Task: estimate the MS1 result for neutral Se on the Te site (site 2 of 3) in K$_{2}$Sb$_{2}$SeTe$_{3}$ in P1, No. 1 (pure-element reservoirs, 32-atom supercell) (remark: doubtful: it includes the strain energy of another functional's geometry).
Answer: defect formation energy -0.44 eV

Task: estimate the PET-OMat-S (machine-learned potential) result for a neutral Al monovacancy (site 1 of 7) in Co$_{3}$Ni$_{4}$Al$_{7}$ in Pm, No. 6 (pure-element reservoirs, 28-atom supercell).
Answer: defect formation energy 2.72 eV

Q: What does DFT-PBEsol give for the neutral H interstitial in Ga$_{4}$Al$_{4}$P$_{7}$As in P1, No. 1 (pure-element reservoirs, 32-atom supercell)?
A: The defect formation energy is 1.71 eV.

Task: estimate the r2SCAN+D3(BJ)-ATM result for a neutral La vacancy in a sheet of LaTlI (24-atom cell, from the pure elements) (remark: doubtful: it includes the strain energy of another functional's geometry).
Answer: defect formation energy 3.69 eV

Task: estimate the DFT-PBEsol result for a neutral Co vacancy (site 3 of 5) in LaHfCo10 in Pmmm (24-atom cell, from the pure elements).
Answer: defect formation energy 1.17 eV

Q: What does BLYP give for the neutral H interstitial in Ba$_{2}$YAg$_{3}$Bi$_{4}$ in P$\bar{4}$m2, No. 115 (pure-element reservoirs, 30-atom supercell) (remark: doubtful: it includes the strain energy of another functional's geometry)?
A: The defect formation energy is -0.47 eV.

Q: What does r2SCAN+rVV10+SOC give for neutral Au on the Pd site in Ca$_{2}$Pd$_{3}$Au in R$\bar{3}$m, No. 166 (pure-element reservoirs, 24-atom supercell) (remark: doubtful: it includes the strain energy of another functional's geometry)?
A: The defect formation energy is -0.12 eV.

Task: estimate the DFT-PBEsol result for a neutral Al monovacancy (site 1 of 2) in VFe$_{4}$Al$_{3}$ in P4/mmm, No. 123 (pure-element reservoirs, 32-atom supercell).
Answer: defect formation energy 3.47 eV